DFT results

According to DFT (r2SCAN), interstitial C near the interface of SiO2 on the polar faces of 4H-SiC (0.7 Å into the 4H-SiC from interface 2, the C face, (000-1), of 4H-SiC against SiO2, bonded to 1 C + 3 Si at charge +2, bonded to 1 C + 1 H + 2 Si at charge -2) (remark: one site in one model; one charge is only metastable; the defect moves or rebonds away from this site; its depth differs with its charge; the same calculation in HSE06 missed its lab check) has a defect level (-1/-2) above EV of 4H-SiC of 3.29 eV.